DFT results

bare Rh(111), band of the in-plane vibration of H bonded to three Rh (the lower in wavenumber of 2 such; one mode per cell) at the reacting site before the step SiH3* → SiH2* + H* (earlier: SiH4 dissociates at its bond to H), 1.0 nm² cell
functional: r²SCAN+rVV10
remark: not checked against measurements; two H had left the Si atom beforehand, which the equation doesn't show
surface-normal component of the infrared intensity per cell: 0.0 km/mol

α-cristobalite SiO2(101) with 4.9 single silanols per nm², band of the O-H stretch of weakly hydrogen-bonded OH bonded to In and Si (one mode per cell) at the reacting site before the step In-O-H* + HfCl4 → In-O-HfCl3* + HCl (earlier: InMe3 binds at O-H and loses Me as CH4, then H2O replaces the grafted group's Me with OH, releasing CH4 (twice)), 1.6 nm² cell
functional: DFT-PBEsol
remark: not checked against measurements
surface-normal component of the infrared intensity per cell: 150 km/mol

diamond(111) with one C–H bond at each surface C atom, band of the bend of CH bonded to three C (mixed with the motion of the slab's own bonds; 10 modes per cell) at the reacting site before the step C-H* + Hf(NMe2)4 → C-Hf(NMe2)3* + HNMe2, 0.9 nm² surface cell
functional: r²SCAN+rVV10
remark: not checked against measurements
surface-normal component of the infrared intensity per cell: 0.0 km/mol

W(110) with no preadsorbed species, band of the bend of CH bonded to two C and Ru (the 5th highest in wavenumber of 6 such; 2 modes per cell) at the reacting site after the step RuCp2 → Ru(C5H5)* + C5H5*, 1.1 nm² surface cell
functional: r²SCAN+rVV10
remark: not checked against measurements; the product may have lower forms
surface-normal component of the infrared intensity per cell: 0.2 km/mol

H-terminated Ge(110) (apart from the reaction site), band of the bend of GeH bonded to three Ge (4 modes per cell) beside the reacting site before the step BH3(g) → BH2* + H* (at two bonded surface atoms (bare Ge and bare Ge)), 1.4 nm² surface cell
functional: r²SCAN+rVV10
remark: not checked against measurements
surface-normal component of the infrared intensity per cell: 2.4 km/mol

β-Si3N4(0001) with 6.0 NH2 and 6.0 NH per nm², band of the C-H stretch of CH bonded to two C and Ru (5 modes per cell) at the reacting site after the step N-H* + RuCp2 → N-Ru(C5H5)* + CpH, 1.5 nm² cell
functional: DFT-PBEsol
remark: not checked against measurements; the product may have lower forms
surface-normal component of the infrared intensity per cell: 4.4 km/mol

H-terminated Si(110) (apart from the reaction site), band of the bend of SiH bonded to three Si (2 modes per cell) at the reacting site after the step Si2H6(g) → Si2H5* + H* (at two bonded surface atoms (bare Si and bare Si)), 1.3 nm² surface cell
functional: r²SCAN+rVV10
remark: not checked against measurements; the product may have lower forms
surface-normal component of the infrared intensity per cell: 1.7 km/mol

Ru(0001) with no preadsorbed species, band of the symmetric Pt-C stretch of CH3 bonded to Pt (one mode per cell) at the reacting site after the step Pt(MeCp)Me3 → C9H15Pt* + H* (Pt(MeCp)Me3 dissociates at a C-H bond of the ring's methyl), 1.0 nm² surface cell
functional: r²SCAN+rVV10
remark: not checked against measurements; the product may have lower forms
surface-normal component of the infrared intensity per cell: 12 km/mol